| crystal | space group | functional | remark | result |
|---|---|---|---|---|
| tetragonal LaRhBN | P4/nmm, No. 129 | DFT (r2SCAN) | - | intrinsic resistivity at 300 K 18.0 μΩ-cm |
| hexagonal YAuSn | P6_3mc, No. 186 | r2SCAN with spin–orbit coupling | The undoped crystal's own electrons and holes change the coefficient by 10 μV/K or more up to 10²⁰ per cm³ at 300 K, up to 10²⁰ at 600 K and up to 10²⁰ at 900 K, and the second set's often at heavier doping and lower temperature too. Those values, of which some even have their sign reversed, hang on the overlap, and on giving electrons and holes the same relaxation time. r2SCAN can close a real gap. HSE06 gives these bands no gap | undoped electrical conductivity over relaxation time at room temperature 43 ×10¹⁸ per Ω m s; undoped electrical conductivity over relaxation time at 600 K 45 ×10¹⁸ per Ω m s; undoped electrical conductivity over relaxation time at 900 K 49 ×10¹⁸ per Ω m s |